* Al6PdLu2 (P-3m1): DFT (PBEsol) K_0 93 GPa
* InTlNa2I4 (P2/m): MACE-MPA-0 (machine-learned potential) K_0 15 GPa
* Mg3TiIr4 (P4/mmm): DFT (PBEsol) K_0 180 GPa
* In5P2As3 (C2): DFT (PBEsol) K_0 60 GPa
* P8Se3S (P1): rVV10 K_0 24 GPa
* Al6AuCa (P4/mmm): HSE06 hybrid DFT K_0 78 GPa
* Sr6AgN (C2/m): DFT (PBEsol) K_0 19 GPa
* CSi5 (P2/m): r2SCAN meta-GGA K_0 111 GPa
* SnGeHfO6 (P312): DFT (PBEsol) K_0 199 GPa
* FeInF6 (P-1): SevenNet-l3i5 (machine-learned potential) K_0 16 GPa
* TlNb8 (Fmmm): SevenNet-l3i5 (machine-learned potential) K_0 165 GPa
* RuWTa4 (P4/mmm): DFT (PBEsol) K_0 249 GPa